Calculated properties

* cubic Ir3Cr(311) surface (space group Pm-3m), t_film = 3.4 Å: r²SCAN (remark: doubtful) magnetic moment 0.49 Bohr magnetons per atom
* cubic SnIrNb6 (space group Pm-3), Sb_Sn, 1-in-4 replacement: r²SCAN substitutional energy -0.13 eV
* monoclinic Pt3Rh3IrFe2 (space group Cm): TM (remark: not the ground state) mean density of states in a window of roughly ±0.4 eV centred on E_F 1.127 states/eV per atom, DOS spin polarization near E_F 2.96 %, maximum atom-resolved spin moment 2.986 Bohr magnetons
* tetragonal Al2RhNb(110) surface (space group P4/mmm), t_film = 6.2 Å: r²SCAN+D3(BJ)-ATM surface energy per unit area 2.32 J/m²
* monoclinic InSc4Y3N8 (space group Cm): GGA-PBEsol calculated largest gap near E_F 0.446 eV, calculated energy separation between the highest filled and lowest empty states 0.446 eV
* Rb2ScAgF6 (space group R-3): SevenNet-l3i5 (machine-learned potential) E_f -3.00 eV atom⁻¹
* monoclinic Ga5In2As5Sb2 (space group Cm): HSE calculated energy separation between the highest filled and lowest empty states 0.128 eV
* Al2SnI2Br4 (space group P1): HSE06+D3 ρ_calc 3.608 g/cm^3, mean nearest-neighbor separation 2.479 Å, unit-cell parameter a 6.981 Å, length of lattice vector b 7.096 Å, c-axis lattice parameter 8.752 Å, ⟨d_NN⟩ for I 2.634 Å